First-principles data

low-cristobalite SiO2 (101) facet terminated by single silanols at 4.9/nm², O atom (in C2H8NOSi; bonded to H and Si; accepting an H bond from O, donating an H bond to O) of the adsorbed product of the step O-SiH(NMe2)2* + H2O → O-SiH(NMe2)(OH)* + HNMe2 (earlier: SiH(NMe2)3 binds at O-H and loses NMe2 as HNMe2), 0.61 nm⁻² coverage
functional: r2SCAN+rVV10
remark: the product may have lower forms
bond length d(O-H): 0.97 Å
bond length d(O-Si): 1.65 Å
H-bond distance as acceptor, measured to the H on the donor O: 1.78 Å
H···O distance of the donated hydrogen bond: 2.09 Å
height above the topmost non-hydrogen atom of the adsorbate-free surface: 1.2 Å